With HSE06//r²SCAN+rVV10, we obtain for the reaction Cl(surface) + 1/2 F2(g) → F(surface) + 1/2 Cl2(g) on Si(111):Cl (one Cl per top Si atom) after 2.6 nm⁻² of the Cl is displaced by F (1.15 nm² supercell) (remark: r2SCAN+rVV10 missed its lab check on metals) a mean reaction energy between zero coverage and this coverage of -2.16 eV. With RPBE//r²SCAN+rVV10, we obtain for the reaction Br(g) → Br(surface) on initially bare Al(110), after adsorbing 2.2 Br per nm² (0.90 nm² cell) (remark: r2SCAN+rVV10 missed its lab check) a mean reaction energy between zero coverage and this coverage of -2.89 eV. Calculations on the reaction O(surface) + H2S(g) → S(surface) + H2O(g) on pristine a-HfO₂ after substitution of S for 0.8 O/nm² (1.20 nm² supercell) with RPBE//r²SCAN+rVV10 (remark: not checked against measurements; one patch of a glass that a learned potential made) yield a mean reaction energy between zero coverage and this coverage of -0.21 eV. With RPBE//r²SCAN+rVV10, we obtain for the reaction HCl(g) → Cl(surface) + 1/2 H2(g) on Cl-adsorbed Cu(111) (θ = 13.7 Cl/nm², initially adsorbate-free surface) (0.66 nm² supercell) (remark: r2SCAN+rVV10 missed its lab check; a rebuilt layer, which a real surface needn't reach) a mean reaction energy between zero coverage and this coverage of -0.12 eV.